First-principles data

formula  symmetry  method  density of electronic states at εF [per eV per atom]
SmCoGe  Pnma  r2SCAN meta-GGA  0.66